Calculated properties

crystal, symmetry, system, theory, remark, result
barium cobalt osmium oxide Ba₂CoOsO₆, "P4/mmm, No. 123", P4/mmm order with 67% unlike pairs, WC, doubtful: it includes the strain energy of another functional's geometry, energy difference ΔE with respect to the Fm3̄m ordered configuration 30.74 meV per atom
TiMoSi6C8, R3m, at 10 GPa, DFT-PBEsol, -, density of states within about 0.4 eV of the Fermi energy 0.144 states/eV per atom
Ti-W-Al compound TiWAl₆, "C2/m, No. 12", -0.5% uniaxial strain along [100], WC, -, calculated band gap 0.00 eV
titanium niobium oxide TiNbO₄, "I4̄m2, No. 119", on the lattice of TiVO4, DFT-r2SCAN, -, density of states within about 0.2 eV of the Fermi energy 0.644 states/eV per atom
C14 Co₃Mo₂Si, -, on the lattice of Mn2Co3Si, DFT-r2SCAN, -, Voigt–Reuss–Hill shear modulus 145.9 GPa; Hill Young's modulus E_H 366.9 GPa; stiffness matrix element C11 488.5 GPa; stiffness matrix element C12 146.7 GPa; stiffness matrix element C13 143.8 GPa; stiffness matrix element C33 431.7 GPa
Al₃In₃P₂As₄, "P3m1, No. 156", "+1.5% biaxial strain in the (0001) plane, other dimensions held", PBEsol+D3(BJ), -, CBM effective mass 0.06 mₑ
W2MoS4Te2, Cm, -2% uniaxial strain along [010], PET-MAD-S 1.6+D3(BJ) (machine-learned potential), -, V/N 20.2 Å³ per atom
Pb₇STe₆, "C2/m, No. 12", +1% biaxial strain in the (001) plane, DFT-r2SCAN, -, ΔE vs. the undeformed cell 1.683 meV per atom; mean biaxial stress (tension positive) 0.809 GPa
Al2B6N5P3, P3m1, -, DFT-r2SCAN, -, V/N 9.3 Å³ per atom
GeS₂, "P4₂/nmc, No. 137", at 3 GPa, PBEsol+D3(BJ), doubtful, directional harmonic mean hole mass ⟨1/m_h*⟩⁻¹ 1.044 mₑ
Co-Ag-Cu-Sn compound CoAg₂CuSn₄, "P3m1, No. 156", -, r²SCAN+rVV10, -, density of states within about 0.2 eV of the Fermi energy 0.390 states/eV per atom
BaAg2MnS4, I222, -, SevenNet-0 (machine-learned potential), doubtful: it relaxed to a cell whose proportions differ from the given one's by over 8%, bulk modulus 35 GPa
CF₄, "Fdd2, No. 43", -, HSE06+D3(BJ), -, calculated band gap 11.69 eV
Pt-Co-Cu compound PtCoCu₆, "P4/mmm, No. 123", -, DFT-PBEsol, -, magnetic moment 0.17 μ_B/atom
Mg2AgF5, Cmcm, -2% biaxial strain in the (001) plane, DFT-r2SCAN, -, ΔE vs. the undeformed cell 4.275 meV per atom; mean biaxial stress (tension positive) -2.810 GPa
W-Co-Pt compound WCoPt₂, "I4/mmm, No. 139", spins ferromagnetic, DFT-PBEsol, -, V/N 13.8 Å³ per atom
Pb3Cd2Te5, R-3m, -, PET-OMat-S (machine-learned potential), -, lowest q = 0 optical phonon frequency ν_opt (minus sign if imaginary) -35.15 cm^-1
Nb-Pt compound NbPt, "Pnma, No. 62", on the lattice of NbCo, DFT-r2SCAN, -, bulk modulus 486 GPa
indium magnesium titanium chloride InMgTiCl₆, "P312, No. 149", -, SevenNet-l3i5 (machine-learned potential), without LO-TO splitting, highest phonon wavenumber at q = 0 (without LO–TO splitting) 281 cm^-1
Sc-Ni-Ag compound Sc₅NiAg₄, "P4/mmm, No. 123", -, PET-OMat-S (machine-learned potential), -, Voigt–Reuss–Hill shear modulus 29.43 GPa; Hill Young's modulus E_H 79.03 GPa; stiffness matrix element C11 108.2 GPa; stiffness matrix element C12 69.53 GPa; stiffness matrix element C13 72.63 GPa; stiffness matrix element C33 107.0 GPa
C3H3BrO2, Cmc21, at 1 GPa, HSE06+BSE, -, binding energy E_bind of the lowest momentum-direct exciton 2.030 eV; lowest optically allowed excitonic transition energy 3.235 eV; onset energy of strong light absorption (abs. coeff. 10/μm) 3.101 eV
La-Ni-Mn-Pb compound La₂Ni₃MnPb₄, "P4̄m2, No. 115", -, DFT-HSE06, not the ground state; doubtful, near-E_F spin polarization -0.36 %
C2H6Hg, P21/c, at 0.5 GPa, MS0, doubtful, CBM effective mass 1.46 mₑ
Nb3Mn5Co3Zn, P3m1, +1.5% uniaxial strain along [0001], BLYP, -, density of states within about 0.4 eV of the Fermi energy 1.160 states/eV per atom; near-E_F spin polarization -4.98 %; largest atomic spin magnetic moment 0.888 μ_B